Computed values

Task: estimate the transition-state theory on rev-vdW-DF2//r²SCAN+rVV10 result for the reaction C11H26NSi* + H2O → C11H27NOSi + H* at a full inhibitor layer of (dimethylamino)dimethyl(octyl)silane (bound by SiMe2(nOct)(NMe2) → SiC11H26N* + CH3*; 1.3 per nm²) on clean W(110) surface (10 Pa gas pressure, 1.48 nm² cell) (remark: r2SCAN+rVV10 missed its lab check on layers' densities and losses; crowded by its periodic images; the reference surface relaxed to a lower form).
Answer: log10 of the reverse rate constant in s⁻¹ (250 °C) -6.0 and log10 of the reaction probability per collision (250 °C) -13.9

Task: estimate the transition-state theory on optB88-vdW//r²SCAN+rVV10 result for the reaction [C4H7O2]* + MoO2Cl2 → Cl* + [C4H7O2]MoO2Cl* at a full inhibitor layer of butanoic acid (bound by nPrCOOH → C4H7O2* + ½ H2; 5.6 per nm²) on bare TiN(100) surface (10 Pa gas pressure, 1.78 nm² cell) (remark: not checked against measurements; from a constrained structure, not a true saddle; in the adsorbed product the ligand only bridges to the surface; the constraint may raise the top; with estimated vibrations).
Answer: log10 of the reverse rate constant in s⁻¹ (400 °C) 7.8

Q: What does transition-state theory on r²SCAN+rVV10 give for the reaction RuO4 → RuO3* + O* at a full inhibitor layer of benzenethiol (bound by PhSH → C6H5S* + ½ H2; 1.9 per nm²) on clean Ru(0001) surface (10 Pa gas pressure, 1.57 nm² cell) (remark: not checked against measurements; an unconfirmed saddle; the inhibitors move aside, over an unknown barrier; with estimated vibrations)?
A: The log10 of the reverse rate constant in s⁻¹ (250 °C) is 5.1 and the log10 of the reaction probability per collision (250 °C) is 0.0.

Q: What does transition-state theory on ωB97M-V//r²SCAN+rVV10 give for the reaction RuEt(CO)2* + H2 → RuH(CO)2* + C2H6 on amorphous HfO2 with 6.7 OH per nm², carrying the product of O-H* + RuCpEt(CO)2 → O-RuEt(CO)2* + CpH (1.19 nm² cell, gas at 10 Pa) (remark: not checked against measurements; one patch of a glass that a learned potential made; the precursor's own reaction is doubtful)?
A: The log10 of the reverse rate constant in s⁻¹ (250 °C) is 2.0 and the log10 of the reaction probability per collision (250 °C) is -6.1.

Q: What does transition-state theory on rev-vdW-DF2//r²SCAN+rVV10 give for the reaction Ru(tmm)(CO)3 → Ru(tmm)(CO)2* + CO* (Ru(tmm)(CO)3 = tricarbonyl(trimethylenemethane)ruthenium) at a full inhibitor layer of butanethiol (bound by BuSH → C4H9S* + ½ H2; 5.9 per nm²), less one molecule per cell, on clean Cu(100) surface (10 Pa gas pressure, 1.01 nm² cell) (remark: not checked against measurements; a product has no bond to the surface, and might desorb; the reference layer relaxed to a lower form; with estimated vibrations)?
A: The log10 of the reverse rate constant in s⁻¹ (250 °C) is 11.8.